- Ba2Ag2Al (space group Immm): HSE06 bulk modulus 25 GPa
- Li2H4O2BrI (space group Pmm2): r2SCAN energy of formation -1.3 eV/atom